## bare C54-phase TiSi2(001), surface Ti atom (bonded to H and 8 Si, and to C of the adsorbate; level with the adsorbate-free surface's top heavy atom) beside intact adsorbed AlEt3, surface concentration Γ = 0.64 nm⁻²
r²SCAN ΔSCF on r²SCAN+rVV10 geometries results
remark: its lab check passed, but had no case like this; the thin slab distorts; the surface is metastable, as it has a lower form
ΔE_B(Ti 2p3/2) relative to the substrate line: 0.54 eV
Ti 2p3/2 CLS in the initial-state approximation, relative to the substrate peak: 0.93 eV
final-state contribution to the Ti 2p3/2 core-level shift relative to the substrate peak: -0.39 eV

## bare, unpassivated (100) TiN, surface Ti atom (bonded to 5 N, and to C of the adsorbate; 0.1 Å below the adsorbate-free surface's top heavy atom) beside reacted SiMe3Cl (split into C3H9Si (on N and Ti) and Cl (on Ti)), surface concentration Γ = 0.86 nm⁻²
RPBE ΔSCF on r²SCAN+rVV10 geometries results
remark: its lab check passed, but had no case like this; other products may be lower
ΔE_B(Ti 2p3/2) relative to the substrate line: -0.04 eV

## fluorinated rutile TiO2(110), with 5.2 terminal F and 5.2 bridging F per nm², surface Ti atom (bonded to F and 5 O; 1.8 Å below the surface's top heavy atom; one of 6 alike)
HSE06 ΔSCF on r²SCAN+rVV10 geometries results
remark: its lab check passed, but had no case like this; one of several forms of this termination; the surface is metastable, as it has a lower form; less sure for a transition metal in a compound
ΔE_B(Ti 2p3/2) relative to the substrate line: 0.32 eV